Measurements on PbTe (phase not stated) find a band gap of 0.31 eV (300 K, at L point).
Q: What does LAK give for PbTe [I4/mmm]?
A: The computed bandgap is 0.21 eV.

Q: What does HSE06 give for trigonal indium gallium aluminum nitride (InGa4AlN6) [P3] (-1% [0001] uniaxial strain)?
A: The computed bandgap is 3.05 eV.

Q: What does PBEsol+D3(BJ) give for orthorhombic CO2 (carbon dioxide) [Pnma] (under an applied pressure of 2 GPa)?
A: The computed bandgap is 6.58 eV.

Q: What does MS2 give for CoCN2 [P63/mmc]?
A: The computed bandgap is 0.00 eV.

Q: What does HSE06 give for tetragonal HgCoC4N4Se4 [I-4] (-1.6% (001) biaxial strain) (remark: doubtful: the k-points may have missed a band edge, or a crossing of bands)?
A: The computed bandgap is 3.24 eV.

Q: What does GW (G0W0 from r²SCAN) give for triclinic MgLiCuSiSTe3 [P1]?
A: The computed bandgap is 2.07 eV.

Q: What does PBEsol give for monoclinic FeSeO [P2_1/c] (under an applied pressure of 5 GPa)?
A: The computed bandgap is 0.36 eV.

Task: estimate the HSE06 result for tetragonal SnGe3C6 [I-4m2] (remark: doubtful).
Answer: computed bandgap 0.45 eV